Relaxed structures from a DFT study of Mn substituting for Co at the coincidence interface of B20 CoSi(001) with Ti-terminated TiN(111)

They can include metastable forms and reference structures, such as a clean host or a free molecule. Learned potentials proposed many of the starting structures, and made any amorphous part.

A periodic cell (Co71MnN45Si72Ti60, net moment 4.1 μB), relaxed in r2SCAN with the first 54 atoms held:
249
Lattice="8.7644 0 0 -4.3822 13.1466 0 -0.7296 0.1152 23.0593" pbc="T T T"
N 1.45 0.997 18.618
N 7.294 0.954 18.637
N 2.917 3.534 18.581
N 0.014 3.611 18.566
N 5.823 3.569 18.634
N -1.472 6.168 18.585
N 1.44 6.208 18.599
N 4.365 6.162 18.616
N 4.38 0.949 18.683
N -2.945 8.817 18.679
N -0.006 8.824 18.674
N 2.901 8.774 18.662
N -1.475 11.44 18.699
N -4.361 11.509 18.673
N 1.457 11.472 18.734
Ti 2.895 5.268 19.647
Ti -1.435 2.768 19.661
Ti -1.472 7.897 19.737
Ti 2.973 10.552 19.706
Ti 0.004 0.122 19.779
Ti 2.877 0.099 19.753
Ti 4.371 2.693 19.843
Ti 1.453 2.789 19.82
Ti 5.835 5.296 19.815
Ti -0.015 5.352 19.8
Ti 4.337 7.865 19.83
Ti -2.953 10.542 19.849
Ti 1.444 7.903 19.906
Ti -0.01 10.596 19.942
Ti 1.472 13.241 19.915
Co -0.924 4.048 21.729
Co 3.558 4.154 21.725
Si 2.731 1.835 21.796
Si -1.687 6.347 21.818
Si 2.69 6.474 21.803
Si 6.923 1.785 21.872
Co -0.784 8.612 21.863
Co 3.519 8.699 21.856
Co -0.718 12.825 21.891
Co 3.406 12.785 21.879
Si -1.666 10.73 22
Si 2.469 10.727 22.034
Si 1.313 4.169 22.196
Si -3.056 12.839 22.184
Si 5.69 4.057 22.405
Si -3.041 8.518 22.393
Co 0.435 1.923 22.494
Co 0.453 6.366 22.608
Co 4.849 6.366 22.59
Si 1.326 8.508 22.609
Co 4.795 1.92 22.721
Co -3.926 10.729 22.677
Si 1.307 12.811 22.71
Co 0.402 10.696 22.89
Co -1.052 5.258 0.844
Co 3.326 5.26 0.805
Co 3.287 0.837 0.852
Co 7.751 0.877 0.948
Si -0.148 3.104 0.876
Si 4.185 3.126 0.88
Si -0.16 7.494 0.939
Si 4.235 7.514 0.928
Co -1.084 9.615 0.974
Co 3.343 9.651 1.015
Si -0.196 11.89 1.047
Si 4.241 11.868 1.018
Si 1.193 0.915 1.705
Co 2.074 3.038 1.748
Si 1.203 5.287 1.667
Si 5.572 5.287 1.672
Si 5.565 0.924 1.782
Co 6.471 3.054 1.782
Co -2.301 7.426 1.8
Co 2.086 7.431 1.809
Si -3.196 9.681 1.778
Si 1.201 9.668 1.864
Co -2.314 11.807 1.873
Co 2.087 11.826 1.907
Co -0.116 3.977 3.031
Co 4.245 3.974 3.026
Si 3.367 1.739 3.119
Si 7.774 1.748 3.14
Si -0.995 6.102 3.101
Si 3.392 6.108 3.092
Co -0.14 8.343 3.099
Co 4.264 8.348 3.103
Co -0.141 12.756 3.136
Co 4.275 12.754 3.133
Si -1.002 10.499 3.199
Si 3.401 10.507 3.209
Si 2.01 3.923 3.896
Si 6.396 3.928 3.91
Co 1.15 1.783 3.999
Co 5.522 1.782 3.997
Co 1.142 6.167 3.964
Co 5.522 6.159 3.966
Si -2.363 8.306 3.958
Si 2.025 8.302 3.964
Si -2.373 12.694 3.998
Si 2.011 12.696 4.007
Co 1.14 10.549 4.061
Co -3.231 10.554 4.053
Co -1.045 5.244 5.235
Co 3.318 5.234 5.225
Co 3.327 0.866 5.294
Co 7.725 0.866 5.288
Si -0.183 3.103 5.291
Si 4.199 3.101 5.275
Si -0.17 7.482 5.322
Si 4.219 7.486 5.319
Co -1.052 9.624 5.331
Co 3.336 9.622 5.327
Si -0.179 11.871 5.385
Si 4.211 11.873 5.383
Si 1.182 5.301 6.093
Si 5.589 5.294 6.097
Si 1.178 0.911 6.166
Si 5.583 0.904 6.151
Co 2.055 3.032 6.169
Co 6.462 3.036 6.158
Co -2.299 7.471 6.194
Co 2.055 7.453 6.199
Si -3.176 9.7 6.196
Si 1.209 9.699 6.19
Co -2.324 11.819 6.275
Co 2.079 11.821 6.256
Co -0.106 3.982 7.418
Co 4.257 3.956 7.38
Si 3.395 6.119 7.426
Si 3.38 1.719 7.511
Si -1.017 6.105 7.526
Co -0.096 8.384 7.472
Co 4.288 8.389 7.47
Co -0.096 12.739 7.511
Co 4.274 12.759 7.529
Si 7.768 1.739 7.586
Si -0.995 10.511 7.622
Si 3.397 10.519 7.622
Co 5.564 1.768 8.346
Si 1.989 3.906 8.256
Si 6.423 3.937 8.275
Co 1.097 6.195 8.328
Mn 5.511 6.156 8.294
Co 1.094 1.814 8.442
Si -2.331 8.267 8.38
Si 2.031 8.298 8.363
Si -2.394 12.672 8.418
Si 2.056 12.696 8.413
Co -3.254 10.541 8.505
Co 1.146 10.54 8.461
Co 3.323 5.195 9.465
Co 3.335 0.84 9.624
Si 4.237 3.094 9.646
Co -0.985 5.164 9.678
Co -0.99 9.539 9.737
Co 3.382 9.548 9.738
Co 7.76 0.832 9.845
Si 4.253 7.387 9.779
Si -0.119 7.384 10.021
Si -0.147 11.86 9.963
Si -0.12 3.071 10.241
Si 4.25 11.729 10.203
Si 5.408 5.163 10.336
Si 1.267 5.173 10.369
Si 5.456 0.971 10.481
Co 2.215 3.079 10.468
Co 6.343 3.098 10.483
Co -2.309 7.206 10.54
Co 2.138 7.296 10.503
Si 1.291 0.931 10.575
Si -3.135 9.435 10.575
Si 1.239 9.565 10.554
Co -2.266 11.748 10.632
Co 2.008 11.852 10.615
Ti 4.389 2.688 12.442
Ti 2.909 5.334 12.43
Ti 2.913 0.086 12.527
Ti -0.034 5.391 12.502
Ti 4.366 8.026 12.463
Ti -0.01 10.632 12.544
Ti -4.39 13.141 12.532
Ti 1.412 2.682 12.611
Ti 7.31 2.668 12.6
Ti 1.447 8.031 12.636
Ti -1.499 8.064 12.553
Ti 2.904 10.582 12.581
Ti 5.893 5.383 12.665
Ti -2.948 10.66 12.722
Ti 1.485 13.163 12.704
N 4.38 4.455 13.633
N -0.014 1.785 13.745
N 2.922 1.831 13.677
N 5.831 1.824 13.729
N -1.444 4.426 13.69
N 1.447 4.487 13.666
N -0.025 7.111 13.693
N 2.916 7.102 13.691
N 5.824 7.157 13.713
N -0.016 12.36 13.731
N 4.359 9.72 13.767
N -1.478 9.769 13.751
N 1.449 9.761 13.786
N 2.93 12.315 13.794
N -2.923 12.395 13.78
Ti 1.456 0.956 14.939
Ti 4.366 0.964 14.948
Ti -0.019 3.605 14.929
Ti 2.934 3.597 14.857
Ti 5.825 3.566 14.893
Ti -1.47 6.213 14.908
Ti 1.457 6.208 14.873
Ti 4.355 6.21 14.879
Ti 2.917 8.837 14.948
Ti -0.025 8.857 14.947
Ti 7.31 0.944 14.96
Ti -2.938 8.844 14.954
Ti -1.443 11.485 14.966
Ti 1.436 11.457 14.971
Ti 4.359 11.486 14.998
N -0.008 5.349 16.149
N 2.915 5.337 16.129
N 5.826 5.34 16.148
N 1.466 2.715 16.156
N 4.371 2.707 16.152
N 7.29 2.708 16.16
N -1.475 7.965 16.188
N 1.443 7.969 16.188
N 4.368 7.959 16.18
N -2.926 10.591 16.226
N -0.012 10.589 16.232
N 2.908 10.579 16.219
N -4.387 13.223 16.206
N -1.457 13.218 16.204
N 1.442 13.215 16.216
Ti 0.007 1.826 17.406
Ti 2.915 1.833 17.418
Ti 5.826 1.818 17.422
Ti 1.442 4.446 17.357
Ti 4.392 4.443 17.401
Ti -1.482 4.47 17.404
Ti -0.004 7.083 17.418
Ti 2.905 7.09 17.419
Ti 5.817 7.078 17.427
Ti -2.932 12.328 17.434
Ti -1.466 9.725 17.487
Ti 1.436 9.719 17.487
Ti 4.373 9.708 17.472
Ti 0.006 12.331 17.509
Ti 2.906 12.358 17.474

A periodic cell (Co71MnN45Si72Ti60, net moment 5.4 μB), relaxed in r2SCAN with the first 54 atoms held:
249
Lattice="8.7644 0 0 -4.3822 13.1466 0 -0.7296 0.1152 23.0593" pbc="T T T"
N 1.45 0.997 18.618
N 7.294 0.954 18.637
N 2.917 3.534 18.581
N 0.014 3.611 18.566
N 5.823 3.569 18.634
N -1.472 6.168 18.585
N 1.44 6.208 18.599
N 4.365 6.162 18.616
N 4.38 0.949 18.683
N -2.945 8.817 18.679
N -0.006 8.824 18.674
N 2.901 8.774 18.662
N -1.475 11.44 18.699
N -4.361 11.509 18.673
N 1.457 11.472 18.734
Ti 2.895 5.268 19.647
Ti -1.435 2.768 19.661
Ti -1.472 7.897 19.737
Ti 2.973 10.552 19.706
Ti 0.004 0.122 19.779
Ti 2.877 0.099 19.753
Ti 4.371 2.693 19.843
Ti 1.453 2.789 19.82
Ti 5.835 5.296 19.815
Ti -0.015 5.352 19.8
Ti 4.337 7.865 19.83
Ti -2.953 10.542 19.849
Ti 1.444 7.903 19.906
Ti -0.01 10.596 19.942
Ti 1.472 13.241 19.915
Co -0.924 4.048 21.729
Co 3.558 4.154 21.725
Si 2.731 1.835 21.796
Si -1.687 6.347 21.818
Si 2.69 6.474 21.803
Si 6.923 1.785 21.872
Co -0.784 8.612 21.863
Co 3.519 8.699 21.856
Co -0.718 12.825 21.891
Co 3.406 12.785 21.879
Si -1.666 10.73 22
Si 2.469 10.727 22.034
Si 1.313 4.169 22.196
Si -3.056 12.839 22.184
Si 5.69 4.057 22.405
Si -3.041 8.518 22.393
Co 0.435 1.923 22.494
Co 0.453 6.366 22.608
Co 4.849 6.366 22.59
Si 1.326 8.508 22.609
Co 4.795 1.92 22.721
Co -3.926 10.729 22.677
Si 1.307 12.811 22.71
Co 0.402 10.696 22.89
Co -1.054 5.26 0.843
Co 3.321 5.261 0.805
Co 3.286 0.838 0.85
Co 7.746 0.88 0.946
Si -0.151 3.105 0.875
Si 4.181 3.126 0.879
Si -0.163 7.499 0.942
Si 4.234 7.515 0.927
Co -1.082 9.619 0.97
Co 3.342 9.648 1.016
Si -0.197 11.887 1.046
Si 4.234 11.868 1.017
Si 1.189 0.917 1.704
Co 2.071 3.042 1.747
Si 1.2 5.29 1.671
Si 5.568 5.291 1.672
Si 5.558 0.924 1.78
Co 6.465 3.057 1.779
Co -2.309 7.427 1.794
Co 2.085 7.433 1.809
Si -3.196 9.681 1.777
Si 1.194 9.669 1.863
Co -2.316 11.815 1.863
Co 2.08 11.831 1.906
Co -0.125 3.981 3.029
Co 4.238 3.98 3.025
Si 3.36 1.743 3.116
Si 7.766 1.75 3.135
Si -0.999 6.109 3.101
Si 3.386 6.111 3.095
Co -0.145 8.343 3.106
Co 4.257 8.35 3.101
Co -0.152 12.76 3.134
Co 4.265 12.757 3.129
Si -1.012 10.499 3.196
Si 3.391 10.509 3.206
Si 2.003 3.928 3.9
Si 6.39 3.933 3.902
Co 1.143 1.787 3.992
Co 5.51 1.788 3.995
Co 1.136 6.167 3.965
Co 5.519 6.164 3.963
Si -2.367 8.307 3.959
Si 2.017 8.306 3.968
Co -3.24 10.549 4.046
Si -2.385 12.694 3.994
Si 2 12.696 4.002
Co 1.13 10.552 4.056
Co -1.052 5.248 5.241
Co 3.32 5.245 5.23
Co 3.312 0.876 5.289
Co 7.709 0.872 5.28
Si -0.192 3.106 5.284
Si 4.182 3.106 5.278
Si -0.179 7.491 5.327
Si 4.211 7.496 5.318
Co -1.064 9.635 5.327
Co 3.329 9.632 5.321
Si -0.197 11.869 5.378
Si 4.198 11.869 5.372
Si 5.563 0.906 6.143
Co 6.445 3.051 6.143
Si 1.181 5.305 6.092
Si 5.58 5.29 6.082
Si 1.165 0.912 6.161
Co 2.029 3.033 6.174
Co -2.321 7.448 6.184
Co 2.05 7.457 6.181
Si -3.194 9.688 6.193
Si 1.19 9.689 6.189
Co 2.064 11.815 6.237
Co -2.341 11.816 6.261
Co -0.128 3.988 7.409
Co 4.265 3.971 7.384
Si 3.384 6.132 7.423
Si 3.363 1.733 7.5
Si 7.739 1.736 7.54
Si -1.008 6.121 7.508
Co -0.125 8.368 7.484
Co 4.271 8.371 7.483
Co -0.126 12.742 7.491
Co 4.24 12.77 7.493
Si -1.011 10.51 7.615
Si 3.386 10.518 7.629
Si 1.977 3.914 8.259
Si 6.423 3.919 8.278
Co 5.529 6.148 8.279
Co 1.102 6.184 8.321
Si 2.019 8.304 8.344
Co 5.551 1.762 8.353
Si -2.343 8.28 8.359
Co 1.14 10.54 8.443
Si -2.447 12.671 8.409
Si 2.02 12.698 8.366
Co 1.026 1.829 8.501
Co -3.265 10.541 8.504
Co 3.324 5.231 9.456
Co 3.284 0.845 9.583
Si 4.222 3.124 9.628
Co -1.011 5.193 9.664
Co -1 9.546 9.743
Si 4.245 7.401 9.75
Co 3.373 9.526 9.755
Si -0.162 11.855 9.906
Mn 7.688 0.851 10.003
Si -0.122 7.404 9.97
Si -0.111 3.162 10.317
Si 5.383 5.188 10.336
Si 1.275 5.213 10.365
Si 4.274 11.582 10.354
Si 5.294 1.008 10.528
Co 2.216 3.114 10.473
Co 6.322 3.107 10.474
Co -2.323 7.211 10.499
Co 2.13 7.314 10.492
Si 1.232 9.572 10.541
Si 1.327 0.955 10.618
Si -3.129 9.41 10.567
Co -2.252 11.749 10.632
Co 2.009 11.908 10.583
Ti 2.913 5.328 12.431
Ti 2.937 0.088 12.529
Ti 4.386 2.705 12.467
Ti -0.033 5.371 12.5
Ti 4.364 8.016 12.459
Ti -1.503 8.06 12.534
Ti -0.008 10.636 12.538
Ti -4.37 13.133 12.54
Ti 1.416 2.682 12.627
Ti 7.321 2.656 12.605
Ti 1.448 8.03 12.626
Ti 2.902 10.575 12.576
Ti 5.898 5.37 12.663
Ti -2.944 10.656 12.712
Ti 1.504 13.182 12.704
N 4.384 4.46 13.643
N 2.93 1.829 13.689
N 5.836 1.827 13.737
N -1.441 4.421 13.698
N 1.451 4.487 13.671
N -0.025 7.108 13.682
N 2.916 7.1 13.683
N 5.827 7.152 13.702
N -1.472 9.761 13.743
N -0.003 12.361 13.73
N -0.005 1.785 13.761
N 4.36 9.716 13.758
N 1.448 9.758 13.784
N 2.939 12.311 13.793
N -2.91 12.389 13.784
Ti 1.467 0.951 14.945
Ti -0.016 3.611 14.939
Ti 2.938 3.598 14.868
Ti 5.831 3.565 14.899
Ti -1.468 6.214 14.906
Ti 1.46 6.208 14.87
Ti 4.358 6.209 14.877
Ti -2.934 8.84 14.948
Ti 2.917 8.834 14.945
Ti -0.023 8.854 14.942
Ti 7.314 0.943 14.968
Ti 4.374 0.963 14.954
Ti -1.437 11.479 14.962
Ti 1.441 11.454 14.968
Ti 4.362 11.482 14.999
N 2.916 5.339 16.13
N 5.828 5.341 16.148
N 1.468 2.714 16.159
N 4.374 2.706 16.156
N 7.292 2.707 16.164
N -0.007 5.352 16.15
N -1.475 7.965 16.183
N 1.445 7.969 16.186
N 4.37 7.959 16.176
N -2.922 10.588 16.222
N -0.009 10.586 16.229
N 2.911 10.577 16.217
N -4.382 13.219 16.208
N -1.453 13.215 16.205
N 1.446 13.211 16.217
Ti 0.009 1.825 17.406
Ti 2.917 1.832 17.423
Ti 5.827 1.817 17.424
Ti 1.443 4.447 17.36
Ti 4.393 4.444 17.402
Ti -1.481 4.47 17.405
Ti -0.003 7.082 17.415
Ti 2.906 7.09 17.418
Ti 5.818 7.079 17.426
Ti -2.93 12.326 17.434
Ti -1.465 9.724 17.486
Ti 1.437 9.718 17.486
Ti 4.374 9.707 17.47
Ti 0.006 12.33 17.508
Ti 2.906 12.356 17.475

A periodic cell (Co71MnN45Si72Ti60, net moment 2.1 μB), relaxed in r2SCAN with the first 54 atoms held:
249
Lattice="8.7644 0 0 -4.3822 13.1466 0 -0.7296 0.1152 23.0593" pbc="T T T"
N 1.45 0.997 18.618
N 7.294 0.954 18.637
N 2.917 3.534 18.581
N 0.014 3.611 18.566
N 5.823 3.569 18.634
N -1.472 6.168 18.585
N 1.44 6.208 18.599
N 4.365 6.162 18.616
N 4.38 0.949 18.683
N -2.945 8.817 18.679
N -0.006 8.824 18.674
N 2.901 8.774 18.662
N -1.475 11.44 18.699
N -4.361 11.509 18.673
N 1.457 11.472 18.734
Ti 2.895 5.268 19.647
Ti -1.435 2.768 19.661
Ti -1.472 7.897 19.737
Ti 2.973 10.552 19.706
Ti 0.004 0.122 19.779
Ti 2.877 0.099 19.753
Ti 4.371 2.693 19.843
Ti 1.453 2.789 19.82
Ti 5.835 5.296 19.815
Ti -0.015 5.352 19.8
Ti 4.337 7.865 19.83
Ti -2.953 10.542 19.849
Ti 1.444 7.903 19.906
Ti -0.01 10.596 19.942
Ti 1.472 13.241 19.915
Co -0.924 4.048 21.729
Co 3.558 4.154 21.725
Si 2.731 1.835 21.796
Si -1.687 6.347 21.818
Si 2.69 6.474 21.803
Si 6.923 1.785 21.872
Co -0.784 8.612 21.863
Co 3.519 8.699 21.856
Co -0.718 12.825 21.891
Co 3.406 12.785 21.879
Si -1.666 10.73 22
Si 2.469 10.727 22.034
Si 1.313 4.169 22.196
Si -3.056 12.839 22.184
Si 5.69 4.057 22.405
Si -3.041 8.518 22.393
Co 0.435 1.923 22.494
Co 0.453 6.366 22.608
Co 4.849 6.366 22.59
Si 1.326 8.508 22.609
Co 4.795 1.92 22.721
Co -3.926 10.729 22.677
Si 1.307 12.811 22.71
Co 0.402 10.696 22.89
Co -1.056 5.26 0.845
Co 3.317 5.26 0.806
Co 3.285 0.838 0.852
Co 7.743 0.879 0.948
Si -0.153 3.105 0.877
Si 4.178 3.126 0.88
Si -0.167 7.498 0.943
Si 4.231 7.514 0.928
Co -1.085 9.619 0.971
Co 3.338 9.647 1.017
Si -0.199 11.887 1.047
Si 4.233 11.868 1.018
Si 1.187 0.916 1.708
Si 1.195 5.288 1.673
Si 5.565 5.29 1.673
Si 5.555 0.924 1.783
Co 2.068 3.041 1.751
Co 6.463 3.055 1.781
Co -2.312 7.428 1.796
Co 2.082 7.432 1.811
Si -3.199 9.68 1.779
Si 1.19 9.668 1.865
Co -2.318 11.815 1.864
Co 2.078 11.831 1.908
Co -0.131 3.981 3.032
Co 4.232 3.98 3.027
Si 3.355 1.74 3.12
Si 7.76 1.747 3.142
Si -1.006 6.107 3.104
Si 3.378 6.11 3.098
Co -0.15 8.342 3.108
Co 4.248 8.35 3.104
Co -0.154 12.759 3.135
Co 4.259 12.756 3.131
Si -1.016 10.498 3.198
Si 3.386 10.508 3.21
Si 1.996 3.926 3.905
Si 6.383 3.929 3.906
Co 1.135 1.784 3.997
Co 5.506 1.784 4
Co 1.129 6.166 3.972
Co 5.51 6.163 3.967
Si -2.374 8.306 3.961
Si 2.009 8.303 3.972
Si -2.389 12.692 3.995
Si 1.998 12.695 4.009
Co -3.247 10.549 4.05
Co 1.125 10.551 4.061
Co -1.066 5.246 5.242
Co 3.308 5.249 5.236
Co 3.309 0.868 5.29
Co 7.707 0.867 5.292
Si -0.197 3.103 5.291
Si 4.176 3.103 5.279
Si -0.193 7.488 5.332
Si 4.196 7.493 5.322
Co -1.071 9.634 5.329
Co 3.318 9.63 5.325
Si -0.199 11.868 5.383
Si 4.193 11.871 5.381
Si 5.564 0.903 6.15
Co 6.442 3.042 6.15
Si 1.164 5.3 6.105
Si 5.563 5.291 6.087
Si 1.161 0.911 6.165
Co 2.031 3.041 6.16
Co -2.333 7.45 6.186
Co 2.028 7.45 6.194
Si -3.202 9.687 6.196
Si 1.178 9.69 6.194
Co -2.346 11.818 6.261
Co 2.06 11.817 6.255
Co -0.16 3.985 7.41
Co 4.242 3.97 7.38
Si 3.361 6.132 7.431
Si 3.351 1.726 7.504
Si -1.045 6.105 7.505
Co -0.139 8.373 7.492
Co 4.253 8.364 7.482
Co -0.121 12.742 7.502
Co 4.248 12.761 7.527
Si 7.746 1.739 7.587
Si -1.02 10.511 7.616
Si 3.376 10.511 7.62
Co 5.539 1.769 8.342
Si 1.942 3.904 8.258
Si 6.393 3.937 8.259
Co 5.509 6.138 8.299
Co 1.077 1.804 8.443
Co 1.041 6.172 8.374
Si -2.361 8.281 8.364
Si 2.002 8.294 8.358
Co 1.12 10.538 8.447
Si -2.412 12.67 8.405
Si 2.026 12.693 8.411
Co -3.269 10.544 8.487
Co 3.268 5.219 9.449
Co 3.318 0.838 9.613
Si 4.208 3.098 9.622
Si 4.221 7.43 9.734
Co 3.352 9.56 9.739
Co 7.734 0.829 9.848
Co -1.017 9.559 9.751
Mn -1.093 5.172 9.861
Si -0.168 11.861 9.949
Si -0.114 7.455 10.014
Si -0.107 3.018 10.233
Si 4.224 11.733 10.187
Si 1.261 5.16 10.419
Si 5.238 5.205 10.396
Si 5.432 0.976 10.481
Co 2.214 3.059 10.469
Co 6.307 3.138 10.459
Co -2.344 7.233 10.487
Co 2.126 7.31 10.495
Si 1.282 0.917 10.57
Si -3.178 9.458 10.556
Si 1.226 9.585 10.55
Co -2.292 11.759 10.626
Co 1.979 11.874 10.617
Ti 4.4 2.692 12.442
Ti 2.936 5.329 12.421
Ti 2.916 0.089 12.518
Ti -0.009 5.395 12.548
Ti 4.372 8.017 12.456
Ti -1.497 8.06 12.529
Ti -0.007 10.636 12.548
Ti -4.39 13.141 12.533
Ti 1.422 2.684 12.613
Ti 7.317 2.675 12.589
Ti 1.456 8.032 12.631
Ti 2.91 10.577 12.566
Ti 5.909 5.371 12.661
Ti -2.942 10.658 12.712
Ti 1.492 13.166 12.701
N 4.393 4.454 13.646
N -0.011 1.785 13.741
N 2.928 1.829 13.677
N 5.838 1.827 13.725
N -1.429 4.423 13.702
N 1.465 4.482 13.679
N -0.018 7.118 13.697
N 2.924 7.1 13.686
N 5.833 7.151 13.701
N -1.473 9.762 13.741
N -0.012 12.363 13.727
N 4.364 9.718 13.76
N 1.454 9.763 13.78
N 2.933 12.314 13.79
N -2.92 12.392 13.775
Ti 1.458 0.954 14.937
Ti 4.371 0.962 14.947
Ti -0.013 3.597 14.934
Ti 2.942 3.597 14.86
Ti 5.836 3.564 14.895
Ti -1.465 6.218 14.913
Ti 1.471 6.209 14.877
Ti 4.364 6.211 14.876
Ti -2.931 8.841 14.944
Ti 2.922 8.839 14.944
Ti -0.02 8.853 14.941
Ti 7.314 0.947 14.957
Ti -1.44 11.484 14.962
Ti 1.441 11.456 14.968
Ti 4.362 11.485 14.993
N 2.922 5.337 16.131
N 5.831 5.341 16.148
N 1.472 2.713 16.157
N 4.377 2.705 16.153
N 7.294 2.706 16.162
N -0.003 5.35 16.151
N -1.473 7.965 16.186
N 1.447 7.971 16.187
N 4.372 7.96 16.176
N -2.923 10.589 16.221
N -0.01 10.589 16.229
N 2.911 10.578 16.216
N -4.384 13.221 16.203
N -1.454 13.217 16.2
N 1.445 13.214 16.215
Ti 0.009 1.824 17.405
Ti 2.917 1.831 17.419
Ti 5.827 1.817 17.421
Ti 1.444 4.446 17.36
Ti 4.394 4.444 17.401
Ti -1.48 4.471 17.406
Ti -0.001 7.085 17.419
Ti 2.907 7.091 17.418
Ti 5.819 7.079 17.426
Ti -2.93 12.327 17.432
Ti -1.465 9.725 17.484
Ti 1.437 9.72 17.486
Ti 4.375 9.708 17.469
Ti 0.007 12.331 17.509
Ti 2.906 12.357 17.472
